According to DFT (r2SCAN), a random alloy of RuSi0.25Ge0.75 (space group P213) has an enthalpy of formation of -0.35 eV per atom.